GGA-PBEsol run on InGa2Al3P6 (space group P3m1) (remark: without LO-TO splitting) finished: highest phonon wavenumber at q = 0 (without LO–TO splitting) = 461 cm⁻¹
r2SCAN+rVV10 run on WSSe, freestanding sheet (remark: doubtful) finished: valence band maximum below the vacuum level = 6.0 eV
evGW@r2SCAN run on Pb2ZrSnO6 (space group P4/mmm) finished: theoretical smallest valence-to-conduction band gap at the same k-point = 2.901 eV, median energy of optical excitations = 6.773 eV
GGA-PBEsol run on Ni2Pd8Ga (space group C2/m) finished: average Ni-site bond length (12 nearest neighbors) = 2.664 Å
HSE run on Cu2GeO3 (space group Imm2) (remark: doubtful: it relaxed to a cell whose proportions differ from the given one's by over 8%) finished: theoretical VBM–CBM gap = 1.2 eV
r²SCAN run on EuAgTeF (space group P4/nmm), in the EuAgSeF lattice finished: max. atomic spin moment m_s = 6.547 μ_B
MACE-MPA-0 (machine-learned potential) run on K2CaPbBr6 (space group Fm-3m) finished: atomic volume = 40 Å³/atom
PBE0 run on Ca2MgMoO6 (space group C2/m) finished: onset energy of strong light absorption (abs. coeff. 10/μm) = 4.916 eV, reflectivity at 589 nm = 12.89 %, index of refraction at 589 nm = 2.120, k at 589 nm = 0.000, index of refraction at 193 nm = 1.705, k at 193 nm = 1.072
HSE run on TiTaO4 (space group P21/c) finished: max. atomic spin moment m_s = 0.857 μ_B
GGA-PBEsol run on P3Te2S2 (space group C2/m) finished: near-Fermi-level density of states (DOS, window half-width ≈ 0.2 eV) = 0.368 states/eV per atom
GGA-PBEsol run on Li3SbS3 (space group R-3), +2% biaxial strain in (0001), no Poisson relaxation finished: theoretical VBM–CBM gap = 2.0 eV
r²SCAN run on Ag3AsSe3 (space group R3c), in the Ag3AsS3 lattice finished: ⟨d_NN⟩ = 2.466 Å, average Se-site bond length (4 nearest neighbors) = 2.581 Å
PET-OMat-S (machine-learned potential) run on Zr2VCu3 (space group P4/mmm) finished: formation energy per atom = 0.0 eV/atom
HSE06+D3(BJ) run on ZrTi2Se6 (space group C2/m) (remark: doubtful: it includes the strain energy of another functional's geometry) finished: formation energy per atom = -1.3 eV/atom
MACE-MPA-0 (machine-learned potential) run on YHfGe (space group P4/nmm) (remark: without LO-TO splitting) finished: highest phonon wavenumber at q = 0 (without LO–TO splitting) = 160 cm⁻¹
HSE run on stannite-type Cu2ZnGeS4 finished: theoretical smallest valence-to-conduction band gap at the same k-point = 1.767 eV, median energy of optical excitations = 6.861 eV [experiment: band gap = 2.25 eV (stannite, 300 K, direct)]